Simulation summary

Mg11GaSe8S4 in P1 by HSEsol -> total magnetic moment per atom 0.00 μB/atom
Sr2GeN2 in P4_2/mbc, tetragonal by DFT (r2SCAN) -> total magnetic moment per atom 0.00 μB/atom
Rb2ZnSnTe4 in I-42m by r2SCAN+rVV10 -> total magnetic moment per atom 0.00 μB/atom
In4TiRu(BO3)6 in P-1, triclinic by DFT (r2SCAN) -> total magnetic moment per atom 0.00 μB/atom